{"compound": "Ba2Eu2O8PtZn", "space_group": "Pnma, orthorhombic", "method": "r²SCAN", "net spin moment [Bohr magnetons per atom]": 0.86}
{"compound": "Co5RuGa6", "space_group": "Cmmm", "method": "r²SCAN", "net spin moment [Bohr magnetons per atom]": 0.00}
{"compound": "Sc5Ni2Sn", "space_group": "I4/mcm", "method": "r²SCAN", "net spin moment [Bohr magnetons per atom]": 0.04}
{"compound": "TlNpMoO6", "space_group": "P-31c", "method": "r²SCAN", "net spin moment [Bohr magnetons per atom]": 0.22}
{"compound": "MgMn5S8", "space_group": "I-4m2, tetragonal", "method": "r²SCAN", "net spin moment [Bohr magnetons per atom]": 0.34}
{"compound": "Ce2NiO2Se2", "space_group": "P-4m2", "method": "r²SCAN", "net spin moment [Bohr magnetons per atom]": 0.01}
{"compound": "CoLaMg", "space_group": "P-62m, hexagonal", "method": "r²SCAN", "net spin moment [Bohr magnetons per atom]": 0.00}
{"compound": "FeMnP2Zr", "space_group": "I-4m2, tetragonal", "method": "r²SCAN", "net spin moment [Bohr magnetons per atom]": 0.00}
{"compound": "Fe2RaS4", "space_group": "I4/m, tetragonal", "method": "r²SCAN", "net spin moment [Bohr magnetons per atom]": 0.00}
{"compound": "Ce4FeBi2", "space_group": "I4/mmm", "method": "r2SCAN+rVV10", "net spin moment [Bohr magnetons per atom]": 0.49}
{"compound": "B6GdNi12", "space_group": "Cmc2_1, orthorhombic", "method": "r²SCAN", "net spin moment [Bohr magnetons per atom]": 0.00}
{"compound": "AgAuPd4", "space_group": "P2/c, monoclinic", "method": "r²SCAN", "net spin moment [Bohr magnetons per atom]": 0.09}
{"compound": "Br6H2Mo", "space_group": "P-1, triclinic", "method": "r2SCAN+U+rVV10", "net spin moment [Bohr magnetons per atom]": 0.22}
{"compound": "AgFePt2", "space_group": "P4/mmm, tetragonal", "method": "r²SCAN", "net spin moment [Bohr magnetons per atom]": 0.00}
{"compound": "Rb2BaPu3O12", "space_group": "R-3m", "method": "r²SCAN", "net spin moment [Bohr magnetons per atom]": 0.00}
{"compound": "Rb2S4UY", "space_group": "P2/m, monoclinic", "method": "r2SCAN+rVV10", "net spin moment [Bohr magnetons per atom]": 0.38}